At the PET-OMat-S (machine-learned potential) level, InTi₃ in I4/mmm shows a relative energy E_rel (reference: Pm3̄m structure) of -2.37 meV atom⁻¹.
At the TM level, KTaO3 in Pm-3m (started as P4mm) shows a relative energy E_rel (reference: Pm3̄m structure) of 0.00 meV atom⁻¹.
At the RPA@r2SCAN level, trinickel silicide in I4/mmm shows a relative energy E_rel (reference: Pm3̄m structure) of 69.44 meV atom⁻¹.